Computed values

harmonic transition-state theory on r²SCAN+rVV10//rev-vdW-DF2 predicts that the surface step cyclo[CH(SiCl)CHCHCHCH]* → (Cp)* + SiCl* on the Si-terminated C54-TiSi2(111) surface (remark: the same calculation in rev-vdW-DF2 missed its lab check on barriers; the surface itself rearranges) has a log10 of the reverse reaction rate per site in s⁻¹ at unit coverages and 300 °C of 6.2.